HSE12s predicts that CuIrW2 [I4/mmm] has a D(E) averaged from about 0.2 eV below to about 0.2 eV above E_F of 0.855 states/eV per atom and an average electron speed at the Fermi level of 3.901 10⁵ m/s.
r2SCAN gives NiHfC [P-62m] (remark: doubtful: the average over energy may be far from the value at the Fermi level itself, and can even change the other way) a D(E) averaged from about 0.2 eV below to about 0.2 eV above E_F of 0.243 states/eV per atom.
PBEsol predicts that Au5Cr [P2/m] (remark: not the ground state; doubtful: it relaxed to a cell whose proportions differ from the given one's by over 8%) has a D(E) averaged from about 0.2 eV below to about 0.2 eV above E_F of 0.428 states/eV per atom, a spin polarisation near the Fermi level of 7.57 %, an arithmetic mean of the Voigt and Reuss shear moduli of 30.48 GPa, a modulus of elasticity (Hill average) of 86.07 GPa, a largest on-site spin moment of 3.699 μB and a ν (Hill average) of 0.412.
PBEsol predicts that BaPdZn2 [R-3m] (+3.6% biaxial strain in the (0001) plane) has a D(E) averaged from about 0.2 eV below to about 0.2 eV above E_F of 0.548 states/eV per atom, an average electron speed at the Fermi level of 5.295 10⁵ m/s, a strain-induced change in total energy of 26.31 meV atom⁻¹ and a mean in-plane normal stress in the tension-positive convention of 4.782 GPa.
HISS predicts that Au5Se [P-62m] has a D(E) averaged from about 0.2 eV below to about 0.2 eV above E_F of 0.121 states/eV per atom.
r²SCAN+rVV10 predicts that PtNi2Ga3 [P4/mmm] has a D(E) averaged from about 0.2 eV below to about 0.2 eV above E_F of 0.411 states/eV per atom.
PBEsol gives Ba2IrO4 [I4/mmm] (+0.5% biaxial strain in the (110) plane) a D(E) averaged from about 0.2 eV below to about 0.2 eV above E_F of 0.515 states/eV per atom, a strain-induced change in total energy of 0.506 meV atom⁻¹ and a mean in-plane normal stress in the tension-positive convention of 1.050 GPa.
LDA (VWN) gives WC-type HfS [P-6m2] (-1.2% biaxial strain in the (11-20) plane) a D(E) averaged from about 0.2 eV below to about 0.2 eV above E_F of 0.075 states/eV per atom.